First-principles data

transition state of the gas-phase protolysis SiH3N(CH3)2 + HCOOH → SiH2(N(CH3)2)(OCHO) + H2, via the spin-singlet route; ωB97X-D3(BJ); H–H bond-forming distance 0.94 angstrom; Mayer bond order of the forming H-H bond 0.52
pair of neutral Se and Tl atoms in vacuum, lowest potential curve found, separated-atom asymptote set to zero; scalar-relativistic PBE0 (remark: not checked against measurements; lacks spin-orbit coupling, which matters here); pair potential V(r) at r = 1.8 Å 4.174 eV; pair potential V(r) at r = 2 Å -0.338 eV; pair potential V(r) at r = 2.2 Å -2.105 eV
amorphous HfO2 with 6.7 OH per nm², reaction O-H* + HfCp2Me2 → O-Hf(C5H5)Me2* + CpH (HfCp2Me2 = bis(cyclopentadienyl)dimethylhafnium), 1.19 nm² cell, gas at 10 Pa; transition-state theory on rev-vdW-DF2//r2SCAN+rVV10 (remark: this method missed its lab check on sticking probabilities; one patch of a glass that a learned potential made; with estimated vibrations); common logarithm of the forward reaction rate coefficient (per second, from the adsorbed state) at 250 °C -0.5
CH3CH(CH3)CH3_ads → CH3C(CH3)CH3_ads + H_ads on aluminum-terminated RuAl(100); rev-vdW-DF2 (remark: this method missed its lab check); activation energy (Ea) relative to the adsorbed reactant state 1.56 eV; apparent activation barrier, referenced to the gas-phase reactant 1.19 eV
an interstitial O2 molecule in amorphous In-Ga-Zn oxide (In:Ga:Zn = 3:2:1), mean over sites beside voids; HSE06 (relaxed in HSE06) (remark: a learned potential made the glass; not checked against measurements, and a related check on crystals missed); transition level ε(0/2-) measured down from the CBM 0.50 eV; transition level ε(0/-) measured down from the CBM 0.64 eV; transition level ε(-/2-) measured down from the CBM 0.38 eV
amorphous In-Ga-Zn oxide (In:Ga:Zn = 1:3:6), Ga atom (with a share of the trapped electrons; neighbours O at 1.84, 1.90 and 1.90 Å; nearest metal Ga at 2.34 Å; 2.94 Å from the defect) at interstitial H (charge -1; as a hydroxyl; nearest metals Ga at 2.4 Å, Zn at 2.5 Å, Zn at 2.6 Å, Zn at 2.7 Å and Ga at 2.9 Å); HSE06 on r2SCAN geometries (remark: such values missed their lab check; a learned potential made the glass; metals trap two of the electrons, and in HSE06 such forms are almost never as stable as charge +1; includes a lasting rearrangement of the glass); ⁷¹Ga C_Q -25.6 MHz; η (EFG) 0.37
gas-phase dissociative electron attachment e⁻ + V(O)Me2 → VMe2⁻ + O; r2SCAN-D4//ωB97X-D3(BJ) (remark: not checked against measurements); reaction threshold energy from thermochemistry at 0 K 6.18 eV
β-Ga2O3 (C2/m, no. 12), substitutional C impurity at the O site complexed with an O vacancy defect, charge +1, spin 1/2, on the O site with 3 Ga at a mean 1.91 Å and the O site with 4 Ga at a mean 2.01 Å, about Cs symmetry, nucleus: O with 4 Ga at 1.87 to 2.18 Å, 2.83 Å from the atom with the most spin, mean of 2 alike; PBEsol on HSE06 geometries (remark: this charge is never the stable one; the sign means little, as η is near 1); ¹⁷O nuclear quadrupole coupling e²Qq/h 2.89 MHz